RuI⁺ formation from gas-phase RuOI (e⁻ + RuOI → RuI⁺ + O + 2e⁻) by CCSD(T)//ωB97X-D3(BJ) (remark: not checked against measurements; some of this molecule's thresholds have a large triples correction; a ground state's spin is unsure) -> thermochemical onset at 0 K 12.56 eV